DFT results

Formula & Symmetry & System & Method & Result \\
\hline
ordered Sn$_{0.125}$Si$_{0.875}$ & P$\bar{4}$m2 & +0.5% isotropic strain within the (001) plane & PET-MAD-S 1.6 (machine-learned potential) & elastic strain energy 0.451 meV per atom; mean in-plane stress σ$_∥$ (positive = tensile) 0.660 GPa \\
Zn$_5$S$_2$Se$_2$Te & R3m & +1.5% isotropic strain within the (10$\bar{1}$0) plane & r2SCAN+D3(BJ) & elastic strain energy 3.788 meV per atom; mean in-plane stress σ$_∥$ (positive = tensile) 1.803 GPa \\
silicon-III & - & +1% isotropic strain within the (111) plane & r²SCAN & elastic strain energy 2.427 meV per atom; mean in-plane stress σ$_∥$ (positive = tensile) 2.101 GPa \\
KHI$_2$ & I4/mcm & +3% isotropic strain within the (001) plane & PET-OMat-S (machine-learned potential) & elastic strain energy 4.957 meV per atom; mean in-plane stress σ$_∥$ (positive = tensile) 0.666 GPa \\
NiPt & R$\bar{3}$m & -1% isotropic strain within the (11$\bar{2}$0) plane & SevenNet-l3i5 (machine-learned potential) & elastic strain energy 2.909 meV per atom; mean in-plane stress σ$_∥$ (positive = tensile) -3.448 GPa \\
NbScSrBaO$_6$ & Cm & biaxially strained by +1% in the (001) plane, cell otherwise fixed & PET-MAD-S 1.6 (machine-learned potential) & elastic strain energy 2.846 meV per atom; mean in-plane stress σ$_∥$ (positive = tensile) 3.321 GPa \\
silver phosphate (Ag$_3$PO$_4$) & P$\bar{3}$m1 & -0.5% uniaxial deformation along [11$\bar{2}$0] & r²SCAN & elastic strain energy 0.081 meV per atom; stress along the uniaxial loading direction (positive for tension) -0.374 GPa \\
ordered Mg$_{0.4}$Cd$_{0.6}$Se & R$\bar{3}$m & +3.6% [1$\bar{1}$00]/[11$\bar{2}$0] shear strain & optB88-vdW & elastic strain energy 3.126 meV per atom; shear stress τ 1.263 GPa \\
W$_5$TaTi$_2$ & C2/m & +3% isotropic strain within the (001) plane & PET-OMAD-S (machine-learned potential) & elastic strain energy 23.50 meV per atom; mean in-plane stress σ$_∥$ (positive = tensile) 7.953 GPa \\
Hf$_5$S$_3$Se$_5$Te$_2$ & P3m1 & biaxially strained by +4.5% in the (0001) plane, cell otherwise fixed & r2SCAN+D3(BJ) & elastic strain energy 41.28 meV per atom; mean in-plane stress σ$_∥$ (positive = tensile) 5.331 GPa \\
normal spinel magnesium aluminate & - & +2.4% uniaxial deformation along [111] & r²SCAN & elastic strain energy 6.150 meV per atom; stress along the uniaxial loading direction (positive for tension) 8.709 GPa \\
SnSi3 & Imm2 & +0.8% uniaxial strain along [001] & GGA-PBEsol & elastic strain energy 0.561 meV per atom; stress along the uniaxial loading direction (positive for tension) 0.974 GPa \\